{"formula": "amorphous ternary oxide containing indium and zinc in a mole ratio of 1 to 3", "case": "O atom (bonded to 1 In and 3 Zn; 3.24 Å from the defect) at an O vacancy holding two H (charge 0; as two H on metals; the missing O was bonded to 4 Zn; nearest metals Zn at 1.7 Å, Zn at 2.0 Å, Zn at 2.5 Å, Zn at 3.1 Å and Zn at 3.4 Å)", "xc": "DFT-r2SCAN", "remark": "such values missed their lab check; a learned potential made the glass; includes a lasting rearrangement of the glass", "¹⁷O quadrupolar coupling constant C_Q [MHz]": -1.93, "η_Q": 0.48}